{"formula": "MgCo3O(PO4)3", "sg": "P-1, no. 2", "xc": "r2SCAN+U", "heat of formation [eV per atom]": -2.04}
{"formula": "CsCuNiCl6", "sg": "C2, no. 5", "xc": "r2SCAN+U+rVV10", "magnetization M [μB per atom]": 0.22}
{"formula": "Y2Ru2Zn2C", "sg": "C2/m", "xc": "r2SCAN", "N_4d(E_F) of Y in states/(eV·Y atom)": 0.56, "N_4d(E_F) of Ru in states/(eV·Ru atom)": 0.65, "N_3d(E_F) of Zn in states/(eV·Zn atom)": 0.014, "N_2p(E_F) of C in states/(eV·C atom)": 0.18}
{"formula": "Mg2Pd5Al", "sg": "Pbam, no. 55", "xc": "r2SCAN", "small-sphere absorption in water over the 400–700 nm range [μm²/μm³]": 20, "small-sphere absorption in water over the 700–1350 nm range [μm²/μm³]": 3.5}
{"formula": "AgScZrSe4", "sg": "Imma", "xc": "r2SCAN+rVV10 shifted to the HSE06 gap", "RI (long-wavelength limit)": 3.06, "optical permittivity ε_opt": 9.34, "n at 589 nm": 3.65, "long-wavelength birefringence": 0.052, "birefringence (λ = 589 nm)": 0.327, "photon energy at which the direct absorption coefficient reaches 1 μm⁻¹ [eV]": 1.04}
{"formula": "Sc6Mg2N", "sg": "Fm-3m", "xc": "r2SCAN", "reflectance at a wavelength of 450 nm [%]": 38, "reflectance at a wavelength of 550 nm [%]": 50, "reflectance at a wavelength of 633 nm [%]": 60, "reflectance at a wavelength of 650 nm [%]": 60}
{"formula": "Tl2Cu3(SeO3)6", "sg": "P-1, no. 2", "xc": "r2SCAN+U", "occupation n_6s per Tl atom": 0.8, "centre of gravity of the occupied Tl 6s states with respect to the top of the valence band [eV]": -5.32, "occupation n_6p per Tl atom": 0.8, "centre of gravity of the occupied Tl 6p states with respect to the top of the valence band [eV]": -3.58, "occupation n_3d per Cu atom": 9.2, "centre of gravity of the occupied Cu 3d states with respect to the top of the valence band [eV]": -3.22}
{"formula": "LaNiIn3", "sg": "I4mm, no. 107", "xc": "r2SCAN", "remark": "metallic, and in good metals electrons carry most of the heat", "K/μ": 2.50, "longitudinal elastic wave velocity (v_l) [km s⁻¹]": 3.84, "transverse acoustic velocity [km s⁻¹]": 1.96, "mean acoustic wave velocity [km s⁻¹]": 2.20, "Debye temp. [K]": 228, "lower limit of lattice thermal conductivity [W m-1 K-1]": 0.53}